Computed values

1. OH-terminated α-cristobalite SiO2(101), 4.9 single SiOH/nm², reaction O-Ni(dmamp)* + H2O → O-Ni(OH)* + Hdmamp (co-reactant's ligand exchange; following O-H* + Ni(dmamp)2 → O-Ni(dmamp)* + Hdmamp; the grafted Ni is bonded to one O and one OH of the surface; dmamp = 1-dimethylamino-2-methyl-2-propoxo), 1.63 nm² cell: transition-state theory on HSE06-D3(BJ)//r2SCAN+rVV10 (remark: r2SCAN+rVV10 missed its lab check on barriers; a lower path may exist; a spin crossing wasn't calculated; its electronic state is in doubt; the products lie above the transition state; the reference surface isn't in its lowest form; the reference surface relaxed to a lower form) lg(r/s⁻¹) per free surface site, gas → TS, 1 Torr, 100 °C 0.0, lg(r/s⁻¹) per free surface site, gas → TS, 1 Torr, 200 °C 0.3, lg(r/s⁻¹) per free surface site, gas → TS, 1 Torr, 300 °C 0.5, lg(r/s⁻¹) per free surface site, gas → TS, 1 Torr, 400 °C 0.7